Calculated properties

polar o-ZrO2 with 6.25% of the cations replaced by Ce, in-plane lattice fixed to the polar phase's (111) plane at -3% biaxial strain, most stable orientation of this phase, one Zr30Ce2O64 special quasirandom structure by r2SCAN meta-GGA (remark: not checked against measurements) => total energy difference with respect to the Pca2_1 ferroelectric film -0.8 meV per formula unit